Relaxed structures from a DFT study of these cases:
- H2 adsorbed on hydroxylated monoclinic ZrO2(-111), with 4.5 bridging OH per nm², carrying the product of O-H* + Ru(cymene)(chd) → O-Ru(cymene)(chd·H)*
- the reaction Ru(cymene)(chd·H)* + H2 → Ru(chd·H)(H2)* + cymene (with the co-reactant's H-H bond parted) on hydroxylated monoclinic ZrO2(-111), with 4.5 bridging OH per nm², carrying the product of O-H* + Ru(cymene)(chd) → O-Ru(cymene)(chd·H)*
- the reaction Ru(cymene)(chd·H)* + H2 → RuH(cymene)* + chd·H2 on hydroxylated monoclinic ZrO2(-111), with 4.5 bridging OH per nm², carrying the product of O-H* + Ru(cymene)(chd) → O-Ru(cymene)(chd·H)*
- the reaction Ru(cymene)(chd·H)* + H2 → RuH(cymene)(chd·H)* + H* (with that H on an atom that held the fragment) on hydroxylated monoclinic ZrO2(-111), with 4.5 bridging OH per nm², carrying the product of O-H* + Ru(cymene)(chd) → O-Ru(cymene)(chd·H)*

They can include metastable forms and reference structures, such as a clean host or a free molecule. Learned potentials proposed many of the starting structures, and made any amorphous part.

A slab (C16H36O78RuZr36), relaxed in r2SCAN+rVV10 with the first 45 atoms held:
167
Lattice="11.9703 0 0 -4.9808 11.1149 0 0 0 30" pbc="T T F"
H 0.136 2.003 6.001
H 6.455 5.707 6.001
H 0.808 9.414 6
H 7.439 2.71 6.131
H 1.79 6.416 6.131
H -3.862 10.115 6.135
O -0.314 2.757 6.399
O 6.005 6.461 6.4
O 0.357 10.167 6.4
O 7.946 3.331 6.665
O 2.297 7.037 6.664
O -3.355 10.739 6.665
O 10.665 0.424 7.316
O 5.014 4.129 7.315
O -0.636 7.834 7.316
O 4.15 0.677 7.63
O 8.146 0.699 7.563
Zr 9.684 2.355 7.648
O -1.501 4.382 7.631
O 2.496 4.404 7.561
Zr 4.033 6.059 7.648
O -3.154 8.109 7.562
O 4.819 8.087 7.63
Zr -1.617 9.764 7.648
Zr 3.741 2.632 8.046
Zr -1.91 6.337 8.046
Zr 4.411 10.042 8.046
Zr 6.226 0.108 8.101
Zr 0.575 3.813 8.1
Zr 6.894 7.518 8.101
O 1.75 2.014 8.175
O 8.07 5.719 8.178
O 2.42 9.424 8.178
Zr 0.501 0.4 8.405
Zr 6.821 4.106 8.405
Zr 1.17 7.811 8.405
O 5.89 2.14 8.743
O 0.24 5.845 8.743
O 6.559 9.55 8.743
O -0.659 2.231 9.026
O 5.661 5.936 9.027
O 0.01 9.641 9.027
O 8.57 3.07 9.241
O 2.919 6.775 9.241
O -2.731 10.48 9.24
O 3.788 3.01 10.008
O -1.847 6.732 9.977
O 4.451 10.408 9.988
O 6.679 0.192 10.32
O 1.032 3.862 10.318
O 7.342 7.595 10.291
O 0.254 0.329 10.541
O 6.563 4.01 10.54
O 0.916 7.73 10.537
Zr 6.219 9.436 10.844
Zr 5.538 2.038 10.864
Zr -0.078 5.726 10.851
O -1.397 4.171 11.047
O 4.245 0.469 11.054
Zr 6.057 6.023 11.112
O 4.918 7.873 11.097
Zr 0.409 9.735 11.133
Zr -0.272 2.332 11.172
Zr 8.626 3.549 11.251
Zr 2.954 7.214 11.29
Zr -2.688 10.961 11.278
O 9.726 1.736 11.384
O 4.103 5.421 11.419
O -1.541 9.157 11.436
Zr 8.423 0.167 11.59
Zr 2.764 3.876 11.643
Zr -2.867 7.585 11.554
O 1.795 1.863 11.942
O 8.132 5.58 11.855
O 2.469 9.249 11.909
O 1.647 5.675 12.039
O 7.295 1.993 12.129
O -4 9.405 12.052
O -1.082 6.658 12.428
O 5.243 10.412 12.413
O 4.556 2.921 12.495
O 6.123 6.433 13.119
O -0.239 2.742 13.203
O 0.497 10.264 13.151
O 8.976 3.646 13.398
O 3.258 7.299 13.52
O -2.381 11.03 13.49
O -3.157 7.478 13.648
O 8.097 0.022 13.7
O 2.462 3.76 13.788
Zr 7.86 5.473 14.007
Zr 1.51 1.77 14.08
Zr 2.224 9.161 14.053
Zr 7.78 2.083 14.345
Zr 4.58 3.298 14.448
O 6.594 3.895 14.366
Zr -1.084 7.005 14.375
O 0.897 7.618 14.393
O 6.38 8.842 14.391
Zr -3.592 9.42 14.389
Zr 5.242 10.652 14.37
O 0.295 0.137 14.608
Zr 5.085 7.24 14.598
O 0.03 5.164 14.656
Zr 2.037 5.766 14.661
Zr -0.556 10.987 14.664
O 5.841 1.501 14.807
O 9.818 1.5 14.814
Zr -1.363 3.57 14.764
O 4.237 5.292 14.963
O -1.503 9.081 14.996
O 3.328 1.697 15.146
O -2.37 5.511 15.104
O 3.996 9.125 15.158
O 6.814 6.437 15.674
O 0.347 2.622 15.776
O 1.078 10.019 15.755
O 8.699 3.164 16.054
H 7.334 7.19 16.052
H 0.789 9.241 16.249
H 0.069 1.849 16.28
O -3.844 8.788 16.345
H 8.26 3.944 16.414
O 2.092 6.1 16.527
H 0.154 7.252 16.749
H -3.01 8.704 16.815
H 5.154 5.604 17.049
H 4.747 8.082 17
H 3.497 0.268 17.149
H 5.572 3.529 17.147
H 0.37 4.63 17.193
H -1.813 5.801 17.238
H 3.802 3.311 17.33
H -1.242 10.687 17.287
C -0.333 7.311 17.733
H -1.024 8.162 17.719
C 4.776 3.158 17.804
H 4.942 2.087 17.92
C 4.794 6.09 17.943
C 4.55 7.496 17.892
H 3.592 9.993 17.908
C -1.08 6.009 18.017
C -0.089 4.855 18.157
H -0.614 3.949 18.48
Ru 2.607 6.492 18.497
C 0.722 7.545 18.798
C 3.82 9.678 18.927
H -1.624 6.128 18.961
C 4.028 8.2 18.986
C 4.504 5.327 19.073
H 0.85 8.572 19.136
C 4.831 3.86 19.158
H 6.981 4.132 19.174
C 0.96 5.202 19.19
H 4.726 10.199 19.252
H 3.005 9.989 19.581
H 4.081 3.398 19.812
C 6.21 3.683 19.805
H 1.301 4.39 19.828
C 0.94 6.508 19.755
H 6.445 2.623 19.924
C 3.679 7.429 20.127
C 3.865 6.016 20.152
H 6.256 4.16 20.786
H 1.201 6.708 20.789
H 3.537 5.455 21.022
H 3.201 7.919 20.97

A slab (C16H36O78RuZr36), relaxed in r2SCAN+rVV10 with the first 45 atoms held:
167
Lattice="11.9703 0 0 -4.9808 11.1149 0 0 0 30" pbc="T T F"
H 0.136 2.003 6.001
H 6.455 5.707 6.001
H 0.808 9.414 6
H 7.439 2.71 6.131
H 1.79 6.416 6.131
H -3.862 10.115 6.135
O -0.314 2.757 6.399
O 6.005 6.461 6.4
O 0.357 10.167 6.4
O 7.946 3.331 6.665
O 2.297 7.037 6.664
O -3.355 10.739 6.665
O 10.665 0.424 7.316
O 5.014 4.129 7.315
O -0.636 7.834 7.316
O 4.15 0.677 7.63
O 8.146 0.699 7.563
Zr 9.684 2.355 7.648
O -1.501 4.382 7.631
O 2.496 4.404 7.561
Zr 4.033 6.059 7.648
O -3.154 8.109 7.562
O 4.819 8.087 7.63
Zr -1.617 9.764 7.648
Zr 3.741 2.632 8.046
Zr -1.91 6.337 8.046
Zr 4.411 10.042 8.046
Zr 6.226 0.108 8.101
Zr 0.575 3.813 8.1
Zr 6.894 7.518 8.101
O 1.75 2.014 8.175
O 8.07 5.719 8.178
O 2.42 9.424 8.178
Zr 0.501 0.4 8.405
Zr 6.821 4.106 8.405
Zr 1.17 7.811 8.405
O 5.89 2.14 8.743
O 0.24 5.845 8.743
O 6.559 9.55 8.743
O -0.659 2.231 9.026
O 5.661 5.936 9.027
O 0.01 9.641 9.027
O 8.57 3.07 9.241
O 2.919 6.775 9.241
O -2.731 10.48 9.24
O 3.788 3.009 10.008
O -1.847 6.73 9.977
O 4.45 10.408 9.989
O 6.681 0.192 10.32
O 1.032 3.863 10.318
O 7.341 7.594 10.291
O 0.253 0.329 10.541
O 6.564 4.01 10.541
O 0.918 7.729 10.536
Zr 6.217 9.437 10.845
Zr 5.54 2.038 10.864
Zr -0.078 5.725 10.851
O 4.246 0.47 11.057
O -1.397 4.172 11.051
Zr 6.058 6.023 11.115
O 4.919 7.872 11.099
Zr 0.411 9.732 11.127
Zr -0.272 2.333 11.172
Zr 8.625 3.547 11.254
Zr 2.955 7.213 11.29
Zr -2.69 10.961 11.276
O 9.726 1.735 11.384
O 4.103 5.421 11.418
O -1.541 9.157 11.432
Zr 8.424 0.167 11.595
Zr 2.764 3.875 11.643
Zr -2.868 7.586 11.554
O 1.795 1.865 11.94
O 8.131 5.58 11.858
O 2.475 9.246 11.911
O 1.648 5.675 12.04
O 7.297 1.992 12.134
O -4.004 9.403 12.05
O -1.08 6.662 12.427
O 5.242 10.41 12.419
O 4.558 2.925 12.492
O 6.121 6.429 13.124
O 0.503 10.254 13.138
O -0.236 2.744 13.202
O 8.971 3.645 13.401
O 3.258 7.299 13.521
O -2.392 11.026 13.477
O -3.156 7.483 13.649
O 8.096 0.019 13.709
O 2.463 3.757 13.79
Zr 7.857 5.472 14.011
Zr 1.506 1.768 14.081
Zr 2.226 9.159 14.055
Zr 7.784 2.083 14.36
Zr 4.578 3.29 14.447
O 6.598 3.891 14.393
Zr -1.084 7.01 14.372
O 0.897 7.624 14.399
O 6.376 8.841 14.396
Zr -3.598 9.42 14.393
Zr 5.238 10.651 14.378
O 0.292 0.138 14.613
O 0.032 5.174 14.65
Zr 5.081 7.237 14.608
Zr -0.561 10.989 14.63
Zr 2.041 5.766 14.658
O 5.832 1.497 14.77
O 9.824 1.505 14.808
Zr -1.359 3.578 14.764
O 4.239 5.288 14.96
O -1.508 9.095 15.006
O 3.325 1.679 15.143
O -2.367 5.518 15.099
O 3.993 9.119 15.172
O 6.816 6.437 15.679
O 0.355 2.637 15.775
O 1.046 10.031 15.752
O 8.739 3.192 16.057
H 7.337 7.191 16.054
H 0.736 9.255 16.236
H 0.086 1.873 16.299
O -3.846 8.782 16.348
H 8.312 3.98 16.413
O 2.109 6.106 16.522
H 7.477 0.451 16.746
H 0.271 7.412 16.764
H -3.009 8.706 16.817
H 7.974 0.982 16.934
H 5.418 3.26 17.132
H 0.28 4.771 17.126
H 5.167 5.416 17.054
H 4.938 7.907 17.067
H -1.806 6.099 17.196
H 3.628 3.23 17.285
C -0.216 7.484 17.747
C 4.572 2.971 17.771
H -0.839 8.386 17.753
H 4.618 1.885 17.869
C 4.665 7.316 17.934
C 4.821 5.896 17.956
C -1.063 6.235 17.985
H 3.926 9.87 17.989
C -0.167 5.003 18.094
H -0.762 4.132 18.392
Ru 2.646 6.427 18.499
C 0.843 7.601 18.825
H -1.608 6.365 18.927
C 4.177 8.029 19.037
C 4.078 9.519 19.01
C 4.685 3.645 19.133
C 4.465 5.133 19.067
C 0.904 5.235 19.14
H 6.849 3.745 19.153
H 1.046 8.604 19.197
H 5.001 9.964 19.393
H 3.253 9.875 19.628
C 0.977 6.519 19.749
H 3.9 3.233 19.78
C 6.044 3.353 19.779
H 1.181 4.379 19.751
H 6.193 2.276 19.886
C 3.855 5.838 20.151
C 3.759 7.261 20.156
H 6.127 3.813 20.765
H 1.245 6.664 20.791
H 3.481 5.281 21.005
H 3.304 7.764 21.002

A slab (C16H34O78RuZr36), relaxed in r2SCAN+rVV10 with the first 45 atoms held:
165
Lattice="11.9703 0 0 -4.9808 11.1149 0 0 0 30" pbc="T T F"
H 0.136 2.003 6.001
H 6.455 5.707 6.001
H 0.808 9.414 6
H 7.439 2.71 6.131
H 1.79 6.416 6.131
H -3.862 10.115 6.135
O -0.314 2.757 6.399
O 6.005 6.461 6.4
O 0.357 10.167 6.4
O 7.946 3.331 6.665
O 2.297 7.037 6.664
O -3.355 10.739 6.665
O 10.665 0.424 7.316
O 5.014 4.129 7.315
O -0.636 7.834 7.316
O 4.15 0.677 7.63
O 8.146 0.699 7.563
Zr 9.684 2.355 7.648
O -1.501 4.382 7.631
O 2.496 4.404 7.561
Zr 4.033 6.059 7.648
O -3.154 8.109 7.562
O 4.819 8.087 7.63
Zr -1.617 9.764 7.648
Zr 3.741 2.632 8.046
Zr -1.91 6.337 8.046
Zr 4.411 10.042 8.046
Zr 6.226 0.108 8.101
Zr 0.575 3.813 8.1
Zr 6.894 7.518 8.101
O 1.75 2.014 8.175
O 8.07 5.719 8.178
O 2.42 9.424 8.178
Zr 0.501 0.4 8.405
Zr 6.821 4.106 8.405
Zr 1.17 7.811 8.405
O 5.89 2.14 8.743
O 0.24 5.845 8.743
O 6.559 9.55 8.743
O -0.659 2.231 9.026
O 5.661 5.936 9.027
O 0.01 9.641 9.027
O 8.57 3.07 9.241
O 2.919 6.775 9.241
O -2.731 10.48 9.24
O 3.792 3.009 10.004
O -1.844 6.743 9.974
O 4.457 10.419 9.987
O 6.682 0.198 10.315
O 1.036 3.874 10.322
O 7.342 7.596 10.295
O 0.254 0.331 10.54
O 6.562 4.013 10.543
O 0.914 7.726 10.54
Zr 6.222 9.442 10.844
Zr 5.548 2.034 10.86
Zr -0.086 5.731 10.855
O 4.24 0.468 11.028
O -1.4 4.17 11.021
Zr 6.048 6.032 11.136
O 4.917 7.876 11.066
Zr 0.408 9.737 11.131
Zr -0.276 2.337 11.172
Zr 8.622 3.556 11.254
Zr 2.962 7.233 11.274
Zr -2.687 10.965 11.278
O 9.732 1.741 11.397
O 4.096 5.421 11.417
O -1.535 9.153 11.46
Zr 8.426 0.17 11.592
Zr 2.771 3.863 11.623
Zr -2.873 7.583 11.553
O 1.787 1.863 11.938
O 8.114 5.588 11.864
O 2.473 9.267 11.887
O 7.301 1.997 12.128
O 1.649 5.678 12.074
O -4.003 9.409 12.056
O -1.137 6.596 12.421
O 5.247 10.402 12.42
O 4.554 2.903 12.488
O 0.523 10.345 13.124
O -0.225 2.786 13.205
O 6.104 6.461 13.152
O 8.987 3.661 13.395
O 3.308 7.315 13.453
O -2.379 11.048 13.482
O 8.107 0.029 13.702
O -3.158 7.496 13.657
O 2.465 3.763 13.758
Zr 7.858 5.485 14.013
Zr 2.226 9.16 14.034
Zr 1.512 1.783 14.085
O 0.852 7.646 14.094
Zr 7.792 2.094 14.345
O 6.599 3.905 14.344
Zr 4.589 3.298 14.439
Zr 2.054 5.814 14.434
Zr -1.097 7.04 14.363
Zr -3.596 9.441 14.385
Zr 5.237 10.651 14.381
O 6.386 8.85 14.46
O 0.294 0.158 14.594
Zr -0.542 11.003 14.637
O 0.091 5.215 14.7
Zr 5.06 7.239 14.686
O 5.858 1.52 14.832
O 9.828 1.516 14.812
Zr -1.351 3.594 14.768
O 4.211 5.27 14.942
O -1.486 9.112 14.983
O -2.348 5.519 15.102
O 3.989 9.11 15.12
O 3.335 1.703 15.151
O 6.827 6.431 15.699
O 1.08 10.002 15.716
O 0.353 2.659 15.787
O 8.71 3.184 16.046
H 7.371 7.175 16.043
O 2.336 6.707 16.187
H 0.095 1.9 16.323
H 0.886 9.283 16.334
H 8.266 3.949 16.43
O -3.763 8.831 16.356
H -0.018 6.865 16.451
H -2.9 8.81 16.781
H 5.499 10.502 17.215
H 1.311 4.638 17.409
H -1.128 4.89 17.367
C -0.466 6.945 17.45
H -1.468 7.38 17.368
H 7.204 0.208 17.481
H 5.605 5.305 17.484
H 8.761 1.03 17.612
H 6.543 8.354 17.628
C 4.955 9.78 17.824
C -0.557 5.54 18.036
Ru 2.487 7.516 17.963
C 8.087 0.337 18.117
C 5.575 8.527 18.085
C 0.822 4.957 18.331
H 7.619 6.553 18.298
C 0.433 7.838 18.292
H 0.121 8.878 18.397
C 3.752 10.129 18.373
H 4.187 5.073 18.512
C 5.275 5.164 18.516
H 0.711 4.054 18.942
H 5.703 4.23 18.891
H 7.75 0.798 19.049
H -1.123 5.602 18.972
C 5.042 7.631 18.983
C 1.659 5.961 19.099
C 3.098 9.169 19.223
C 7.268 6.452 19.327
C 5.743 6.348 19.377
C 1.097 7.244 19.422
C 3.777 7.951 19.59
H 7.715 5.545 19.738
H 2.354 5.539 19.824
H 7.633 7.307 19.899
H 2.298 9.545 19.855
H 5.448 6.144 20.415
H 1.235 7.747 20.373
H 3.507 7.428 20.504

A slab (C10H26O78RuZr36), relaxed in r2SCAN+rVV10 with the first 45 atoms held:
151
Lattice="11.9703 0 0 -4.9808 11.1149 0 0 0 30" pbc="T T F"
H 0.136 2.003 6.001
H 6.455 5.707 6.001
H 0.808 9.414 6
H 7.439 2.71 6.131
H 1.79 6.416 6.131
H -3.862 10.115 6.135
O -0.314 2.757 6.399
O 6.005 6.461 6.4
O 0.357 10.167 6.4
O 7.946 3.331 6.665
O 2.297 7.037 6.664
O -3.355 10.739 6.665
O 10.665 0.424 7.316
O 5.014 4.129 7.315
O -0.636 7.834 7.316
O 4.15 0.677 7.63
O 8.146 0.699 7.563
Zr 9.684 2.355 7.648
O -1.501 4.382 7.631
O 2.496 4.404 7.561
Zr 4.033 6.059 7.648
O -3.154 8.109 7.562
O 4.819 8.087 7.63
Zr -1.617 9.764 7.648
Zr 3.741 2.632 8.046
Zr -1.91 6.337 8.046
Zr 4.411 10.042 8.046
Zr 6.226 0.108 8.101
Zr 0.575 3.813 8.1
Zr 6.894 7.518 8.101
O 1.75 2.014 8.175
O 8.07 5.719 8.178
O 2.42 9.424 8.178
Zr 0.501 0.4 8.405
Zr 6.821 4.106 8.405
Zr 1.17 7.811 8.405
O 5.89 2.14 8.743
O 0.24 5.845 8.743
O 6.559 9.55 8.743
O -0.659 2.231 9.026
O 5.661 5.936 9.027
O 0.01 9.641 9.027
O 8.57 3.07 9.241
O 2.919 6.775 9.241
O -2.731 10.48 9.24
O 3.794 2.997 10.005
O -1.83 6.76 9.965
O 4.455 10.429 9.99
O 6.677 0.204 10.318
O 1.041 3.889 10.329
O 7.342 7.6 10.292
O 0.253 0.336 10.537
O 6.557 4.005 10.546
O 0.912 7.722 10.536
Zr -0.089 5.736 10.848
Zr 6.221 9.453 10.843
Zr 5.551 2.027 10.863
O 4.238 0.463 11.041
O -1.407 4.167 10.977
O 4.929 7.881 11.04
Zr 6.044 6.03 11.143
Zr -0.287 2.342 11.168
Zr 0.412 9.727 11.154
Zr 8.623 3.557 11.25
Zr 2.972 7.276 11.264
Zr -2.686 10.963 11.28
O 9.732 1.744 11.415
O 4.089 5.431 11.414
Zr -2.886 7.576 11.535
O -1.532 9.143 11.489
Zr 8.414 0.153 11.612
Zr 2.78 3.864 11.608
O 8.109 5.59 11.845
O 1.776 1.86 11.94
O 2.466 9.29 11.877
O 7.298 1.987 12.145
O 1.667 5.697 12.093
O -4.004 9.417 12.051
O -1.208 6.509 12.399
O 5.242 10.407 12.429
O 4.555 2.91 12.496
O 0.538 10.385 13.139
O -0.214 2.864 13.194
O 6.095 6.397 13.166
O 8.968 3.68 13.39
O 3.411 7.417 13.393
O -2.382 11.056 13.499
O -3.163 7.503 13.641
O 2.456 3.787 13.725
O 0.782 7.689 13.723
O 3.13 11.113 13.74
Zr 7.858 5.49 14.008
Zr 1.508 1.813 14.079
Zr 2.176 9.115 14.098
Zr 7.775 2.103 14.335
Zr 2.048 5.89 14.29
Zr -1.087 7.065 14.306
Zr 4.561 3.34 14.441
O 6.576 3.915 14.369
O 6.363 8.872 14.42
Zr -3.596 9.439 14.376
Zr 5.256 10.695 14.387
O 0.29 0.18 14.586
Zr -0.542 11.04 14.63
O 9.839 1.563 14.749
Zr 5.081 7.266 14.722
O 5.841 1.536 14.838
Zr -1.355 3.627 14.759
O 0.143 5.329 14.769
O 4.07 5.319 14.984
O -1.462 9.095 14.972
O 3.322 1.75 15.141
O -2.32 5.528 15.082
O 3.997 9.226 15.314
O 6.855 6.427 15.687
O 2.236 7.414 15.711
O 0.337 2.687 15.773
O 1.016 9.997 15.762
O 8.711 3.187 16.028
H 7.362 7.168 16.097
H 0.69 9.226 16.242
H 0.071 1.929 16.306
O -3.758 8.785 16.308
H 8.261 3.94 16.431
H -2.904 8.718 16.745
H 4.777 7.18 16.942
Ru 3.563 8.149 16.982
H 9.691 1.042 17.13
H 5.866 5.337 17.877
C 10.126 0.836 18.113
H 11.072 1.376 18.189
C 5.333 10.492 18.389
H 4.228 5.497 18.504
C 4.189 9.652 18.518
H -4.515 10.566 18.499
C 6.573 9.946 18.616
H 3.221 10.137 18.642
H 9.437 1.282 18.837
C 5.266 5.319 18.791
C 4.363 8.295 18.94
C 6.736 8.611 19.043
H 5.328 4.322 19.234
C 5.664 7.778 19.248
H 7.741 8.251 19.222
H 7.874 5.985 19.374
H 3.487 7.764 19.356
C 5.781 6.37 19.788
C 7.193 6.003 20.229
H 7.198 5.007 20.675
H 5.129 6.323 20.673
H 7.587 6.707 20.964

A slab (C16H36O78RuZr36), relaxed in r2SCAN+rVV10 with the first 45 atoms held:
167
Lattice="11.9703 0 0 -4.9808 11.1149 0 0 0 30" pbc="T T F"
H 0.136 2.003 6.001
H 6.455 5.707 6.001
H 0.808 9.414 6
H 7.439 2.71 6.131
H 1.79 6.416 6.131
H -3.862 10.115 6.135
O -0.314 2.757 6.399
O 6.005 6.461 6.4
O 0.357 10.167 6.4
O 7.946 3.331 6.665
O 2.297 7.037 6.664
O -3.355 10.739 6.665
O 10.665 0.424 7.316
O 5.014 4.129 7.315
O -0.636 7.834 7.316
O 4.15 0.677 7.63
O 8.146 0.699 7.563
Zr 9.684 2.355 7.648
O -1.501 4.382 7.631
O 2.496 4.404 7.561
Zr 4.033 6.059 7.648
O -3.154 8.109 7.562
O 4.819 8.087 7.63
Zr -1.617 9.764 7.648
Zr 3.741 2.632 8.046
Zr -1.91 6.337 8.046
Zr 4.411 10.042 8.046
Zr 6.226 0.108 8.101
Zr 0.575 3.813 8.1
Zr 6.894 7.518 8.101
O 1.75 2.014 8.175
O 8.07 5.719 8.178
O 2.42 9.424 8.178
Zr 0.501 0.4 8.405
Zr 6.821 4.106 8.405
Zr 1.17 7.811 8.405
O 5.89 2.14 8.743
O 0.24 5.845 8.743
O 6.559 9.55 8.743
O -0.659 2.231 9.026
O 5.661 5.936 9.027
O 0.01 9.641 9.027
O 8.57 3.07 9.241
O 2.919 6.775 9.241
O -2.731 10.48 9.24
O 3.788 3.01 10.008
O -1.847 6.731 9.977
O 4.451 10.407 9.988
O 6.679 0.192 10.32
O 1.032 3.862 10.318
O 7.342 7.595 10.291
O 0.254 0.329 10.541
O 6.563 4.01 10.54
O 0.916 7.73 10.537
Zr 6.219 9.436 10.844
Zr 5.539 2.038 10.864
Zr -0.078 5.725 10.851
O -1.396 4.171 11.048
O 4.245 0.469 11.055
Zr 6.057 6.023 11.112
O 4.918 7.873 11.097
Zr 0.409 9.734 11.134
Zr -0.272 2.332 11.172
Zr 8.625 3.549 11.251
Zr 2.953 7.214 11.29
Zr -2.688 10.961 11.278
O 9.726 1.735 11.384
O 4.103 5.421 11.419
O -1.541 9.157 11.436
Zr 8.424 0.167 11.59
Zr 2.764 3.876 11.643
Zr -2.867 7.585 11.554
O 1.795 1.863 11.942
O 8.132 5.579 11.855
O 2.469 9.249 11.909
O 1.647 5.675 12.039
O 7.296 1.993 12.129
O -4.001 9.405 12.052
O -1.082 6.658 12.428
O 5.244 10.412 12.413
O 4.556 2.921 12.494
O 6.124 6.433 13.118
O -0.239 2.741 13.203
O 0.496 10.265 13.151
O 8.977 3.646 13.398
O 3.258 7.299 13.519
O -2.381 11.029 13.49
O -3.157 7.478 13.648
O 8.097 0.022 13.7
O 2.463 3.76 13.788
Zr 7.86 5.473 14.007
Zr 1.51 1.77 14.08
Zr 2.223 9.161 14.053
Zr 7.78 2.083 14.345
Zr 4.581 3.298 14.447
O 6.595 3.894 14.366
Zr -1.084 7.005 14.375
O 0.897 7.618 14.393
O 6.38 8.842 14.391
Zr -3.592 9.419 14.389
Zr 5.242 10.652 14.37
O 0.296 0.137 14.609
Zr 5.085 7.24 14.598
O 0.03 5.163 14.656
Zr 2.037 5.765 14.659
Zr -0.556 10.987 14.664
O 5.841 1.501 14.806
O 9.818 1.5 14.815
Zr -1.362 3.57 14.764
O 4.238 5.293 14.962
O -1.503 9.08 14.997
O 3.329 1.697 15.144
O -2.37 5.511 15.104
O 3.997 9.125 15.158
O 6.815 6.437 15.674
O 0.348 2.622 15.776
O 1.078 10.02 15.755
O 8.698 3.164 16.054
H 7.334 7.191 16.051
H 0.071 1.848 16.28
O -3.846 8.786 16.345
H 0.788 9.245 16.252
H 8.259 3.944 16.414
O 2.093 6.097 16.526
H 0.155 7.247 16.747
H -3.012 8.696 16.814
H 5.146 5.597 17.042
H 4.748 8.077 16.998
H 5.576 3.525 17.143
H 3.499 0.24 17.171
H 0.37 4.625 17.197
H -1.812 5.796 17.239
H 3.804 3.309 17.316
H -1.346 10.623 17.26
C -0.332 7.308 17.732
H -1.024 8.158 17.716
C 4.775 3.153 17.794
H 4.939 2.081 17.907
C 4.792 6.084 17.938
C 4.552 7.491 17.889
H 3.618 9.993 17.907
C -1.079 6.006 18.018
C -0.089 4.853 18.16
H -0.613 3.947 18.487
Ru 2.608 6.488 18.496
C 0.723 7.544 18.796
C 3.828 9.673 18.929
H -1.624 6.126 18.962
C 4.033 8.194 18.984
C 4.502 5.32 19.068
H 0.85 8.572 19.131
C 4.824 3.851 19.151
H 6.975 4.119 19.181
C 0.961 5.202 19.192
H 4.729 10.19 19.272
H 3.002 9.983 19.569
H 4.069 3.389 19.799
C 6.199 3.668 19.805
H 1.302 4.391 19.832
C 0.942 6.509 19.755
H 6.431 2.607 19.919
C 3.868 6.009 20.149
C 3.683 7.423 20.126
H 6.241 4.139 20.789
H 1.204 6.711 20.788
H 3.539 5.448 21.019
H 3.208 7.913 20.969
